DFT results

Crystal & System & Method & Remark & Result \\
\hline
Si dangling bond back-bonded to two Si and one O near the HfSiO4/Si(001) interface & 0.7 Å into the Si from interface 1, the upper (001) face of Si against HfSiO4, total charge 0, reaction: among the atoms of Si• + HCl, a step that breaks O-Hf and O-H and forms Si-H and Si-Cl & r2SCAN+rVV10 & one path at one site in one model; a more direct path may be much lower; not checked against measurements & barrier height for the reverse reaction 1.25 eV \\
a regular O atom near the interface of Al2O3 on cation-terminated In0.5Ga0.5As(001) & 1.5 Å into the amorphous Al2O3 from interface 2, the lower cation-terminated (001) face of In0.5Ga0.5As against Al2O3, total charge +1, reaction: H in a bond of the channel → H on the interface's O & hybrid DFT (HSE06) & one path at one site in one model; the bonds that change differ from those named; the products have a lower arrangement; not checked against measurements & barrier height for the reverse reaction 1.74 eV; reaction energy (negative = exothermic) -0.78 eV \\
Si0.5Ge0.5(100) 2×1 with a single F bonded to each dimer atom & etch step F(g) → F (on the site's own Si), with the surface's Si-Si parted (the first reaction of F• near the Si-Ge dimer bond of (*GeF)(*Si)2SiF), at a site where one Si atom starts bonded to F at 1.59, Si at 2.35, Si at 2.36, Ge at 2.47 Å, 1.22 nm² cell & rev-vdW-DF2//r2SCAN+rVV10 & r2SCAN+rVV10 missed its lab check on barriers; a barrierless path may exist; a lower path may exist; another bond may react more easily; its electronic state is in doubt; one random arrangement of the alloy; semilocal DFT tends to lower or remove radicals' barriers; the etchant has already bound at the start; the saddle covers only part of the step; the saddle may be that of another motion & reverse barrier height referenced to an intermediate 0.71 eV \\
clean monoclinic HfO2(-111) surface & etch step *HfCl + HCl(g) → *HfCl-Cl + H (on 1 O), where Cl is shared with Hf (HCl splitting its H-Cl bond; once the site has reacted with 1 HCl), 1.31 nm² cell & ωB97M-V//r2SCAN+rVV10 & not checked against measurements; a higher saddle may lie on the way; a lower path may exist; other bonds change too; the product isn't quite the equation's; the saddle covers only a later part of the step; the saddle covers only part of the step & energy barrier for the back reaction 0.29 eV \\
clean tetragonal SrTiO3(001) with SrO as the outermost layer & etch step SF4(g) → F (on 2 Sr) + F (on 3 Sr and 1 Ti) + SF2 (on 2 O and 2 Sr), with the surface's Ti-O, Sr-O and Sr-O parted (SF4 breaking its S-F bond), 1.21 nm² cell & ωB97M-V//r2SCAN+rVV10 & not checked against measurements; the path starts from an adduct; the saddle covers only a later part of the step; the saddle covers only part of the step & energy barrier for the back reaction 2.11 eV \\
near-interface Ge dangling bond with three Ge back-bonds at Al2O3/Ge(001) & 0.7 Å into the Ge from interface 1, the upper (001) face of Ge against Al2O3, total charge 0, reaction: among the atoms of Ge• + HCl, a step that breaks Ge-Ge, O-H and O-Al and forms Ge-H and Ge-Cl & DFT (r2SCAN) & one path at one site in one model; a more direct path may be much lower; not checked against measurements & barrier height for the reverse reaction 0.48 eV \\
clean GaAs(111)B-2×2 & reaction Ga(C2H5)3(g) → Ga(C2H5)2* + C2H5* (dissociative adsorption) at two atoms of one trimer (bare As and bare As), 1.66 nm² cell & RPBE//r2SCAN+rVV10 & r2SCAN+rVV10 missed its lab check on barriers; other bonds change too & activation energy for the back reaction 0.51 eV \\
bare 4H-SiC(11-20) & etch step SF6(g) → 4 F (each on 1 Si) + SF2 (on 1 C) (SF6 breaking its S-F bond), 1.07 nm² cell & r2SCAN+rVV10 & not checked against measurements; a spin crossing wasn't calculated; its electronic state is in doubt & energy barrier for the back reaction 10.12 eV \\
an O vacancy near the interface of Al2SiO5 on GaN(0001) & 3.0 Å into the amorphous Al2SiO5 from interface 1, the Ga face, (0001), of GaN against Al2SiO5, total charge +1, reaction: H in the O vacancy → the vacancy + H on a nearby anion & HISS & one path at one site in one model; the products have a lower arrangement; not checked against measurements & barrier height for the reverse reaction 1.00 eV; reaction energy (negative = exothermic) 1.23 eV \\
Ge(111) with one Br on each top Ge atom & etch step (*Ge)2GeBr2 + H2O(g) → (*Ge)GeBr2(OH) + *GeH (H2O breaking the Ge-Ge back bond; once the site has reacted with 1 Br2), 1.25 nm² cell & HSE06-D3(BJ)//r2SCAN+rVV10 & r2SCAN+rVV10 missed its lab check on barriers; a barrierless path may exist; a higher saddle may lie on the way; an adsorbed atom starts beneath the surface; includes the strain of a crowded layer; its electronic state is in doubt; other bonds change too; the saddle covers only a later part of the step; the saddle covers only part of the step & energy barrier for the back reaction 1.08 eV \\
diamond(111) that is otherwise H-covered & reaction CH3* + H* → CH4(g) (recombinative desorption) at two neighbouring top atoms (C-CH3 and C-H), 0.88 nm² cell & HSE06-D3(BJ)//r2SCAN+rVV10 & r2SCAN+rVV10 missed its lab check on barriers; a spin crossing wasn't calculated; a structure isn't fully relaxed & reverse activation barrier Ea,r with respect to the adsorbed products 0.67 eV \\
α-cristobalite SiO2(101) with 4.9 single Si-OH groups per nm² & reaction O-GaMe2* + O3 → O-GaMe(OOOMe)* (oxidant's insertion; following O-H* + GaMe3 → O-GaMe2* + CH4; the grafted Ga is bonded to one O and one OH of the surface), 1.63 nm² cell & RPBE//r2SCAN+rVV10 & not checked against measurements; a higher saddle may lie on the way; a lower path may exist; its electronic state is in doubt; one determinant describes ozone poorly; the saddle covers only a later part of the step; the saddle covers only part of the step; the saddle may be that of another motion & activation energy for the back reaction 2.28 eV \\
dangling bond of O3≡Si• type near the Si(001)/SiO2 interface & 3.1 Å into the amorphous SiO2 from interface 1, total charge 0, reaction: Si• + HF → Si-F + H & RPBE & one path at one site in one model; the products have a lower arrangement; not checked against measurements & barrier height for the reverse reaction 1.37 eV; reaction energy (negative = exothermic) -0.58 eV \\
threefold-coordinated O with a dangling bond (bonded to three Hf) near the a-HfO2/monolayer-WS2 interface & 1.8 Å into the amorphous HfO2 from interface 1, total charge 0, reaction: O-H + H′2 → O-H′ + HH′ & HISS & one path at one site in one model; an end point may not be fully relaxed; more than one step, with one saddle converged; not checked against measurements & barrier height for the reverse reaction 1.13 eV \\
clean IrO2(110) & etch step *OH + *OH → *O + H2O(g) (H2O forming from OH and a neighbouring OH; once the site has reacted with 2 HCl), 1.20 nm² cell & RPBE//r2SCAN+rVV10 & not checked against measurements; its electronic state is in doubt; the initial surface may have a lower form & reverse barrier height referenced to the adsorbed products 0.99 eV \\
clean RuAl(110) & etch step CF4(g) → CF3 (on 2 Ru) + F (on 1 Al and 1 Ru) (CF4 breaking its C-F bond), 1.00 nm² cell & r2SCAN+rVV10 & not checked against measurements; its electronic state is in doubt; r2SCAN+rVV10's magnetism here may be an artefact & energy barrier for the back reaction 2.72 eV \\
clean (0001)-oriented α-Al2O3 slab & ligand transfer O* + COF2 → O-COF* + F*, which hands F to a top Al atom (originally bonded to 3 O), 1.37 nm² cell & HSE06-D3(BJ)//r2SCAN+rVV10 & not checked against measurements; a barrierless path may exist; a higher saddle may lie on the way; the saddle covers only a later part of the step; the saddle covers only part of the step & energy barrier for the back reaction 1.29 eV \\
Ga dangling bond with two As and one O back-bond near the Al2O3/Ga-terminated GaAs(001) interface & 0.8 Å into the GaAs from interface 1, the upper cation-terminated (001) face of GaAs against Al2O3, total charge 0, reaction: among the atoms of Ga-H + HF, a step that breaks Ga-H, Al-O, Al-O, O-Al and F-H and forms Ga-O, O-Al, O-Al, Al-F, Al-F, Al-O, Al-O and H-H & r2SCAN+rVV10 & one path at one site in one model; a more direct path may be much lower; the products have a lower arrangement; not checked against measurements & barrier height for the reverse reaction 1.39 eV \\
O vacancy near the interface of orthorhombic HfO2(100) on amorphous SiO2 & 5.0 Å into the amorphous SiO2 from interface 1, total charge 0, reaction: Si-Si + H2O → Si-OH + H-Si & r2SCAN+rVV10 & one path at one site in one model; may include a change elsewhere in the stack; the products have a lower arrangement; not checked against measurements & barrier height for the reverse reaction 2.52 eV \\
Si(100)-(2×1):Br with one Br on each dimer atom & etch step (*Si)2(*SiBr)SiBr + F(g) → (*Si)2SiBrF + *SiBr• (F• breaking the Si-Si dimer bond), 1.18 nm² cell & RPBE//r2SCAN+rVV10 & r2SCAN+rVV10 missed its lab check on barriers; a barrierless path may exist; a lower path may exist; its electronic state is in doubt; other bonds change too; semilocal DFT tends to lower or remove radicals' barriers; the etchant has already bound at the start; the path was followed in a higher electronic state; the saddle covers only part of the step; the saddle may be that of another motion & energy barrier for the back reaction 0.19 eV \\
clean GaP(110) surface & etch step *GaBr2 + Br2(g) → *GaBr2-Br + Br (on 1 P), where Br is shared with Ga (Br2 splitting its Br-Br bond; once the site has reacted with 2 Br2), 1.25 nm² cell & RPBE//r2SCAN+rVV10 & not checked against measurements; a barrierless path may exist; a higher saddle may lie on the way; a lower path may exist; the molecule first splits at other atoms; the saddle covers only a later part of the step; the saddle covers only part of the step & energy barrier for the reverse reaction 0.08 eV \\
fluorinated wurtzite ZnO (10-10) surface with an F coverage of 11.9 nm⁻² & ligand transfer F* + B(OCH3)3 → OCH3* + BF(OCH3)2, which hands OCH3 to a top Zn atom (originally bonded to 4 F and 1 O), 1.34 nm² cell & HSE06-D3(BJ)//r2SCAN+rVV10 & r2SCAN+rVV10 missed its lab check on barriers; a higher saddle may lie on the way; a lower path may exist; the saddle covers only part of the step; the surface is metastable, as it has a lower form & reverse barrier height referenced to the adsorbed products 0.05 eV \\
near-interface Si dangling bond with three Si back-bonds at HfO2/Si(001) & 0.6 Å into the Si from interface 1, the upper (001) face of Si against HfO2, total charge 0, reaction: Si-F + H2O → Si-OH + HF & RPBE & one path at one site in one model; the bonds that change differ from those named; an end point may not be fully relaxed; the path dips below its end; not checked against measurements & barrier height for the reverse reaction 0.35 eV; reaction energy (negative = exothermic) 0.35 eV \\
bare hexagonal La2O3(0001) & reaction MoO2Cl2 → MoO2Cl* + Cl* (dissociative adsorption), 1.20 nm² cell & rev-vdW-DF2//r2SCAN+rVV10 & r2SCAN+rVV10 missed its lab check on barriers; a higher saddle may lie on the way; a lower path may exist; the saddle covers only a later part of the step; the saddle covers only part of the step & activation energy for the back reaction 0.96 eV \\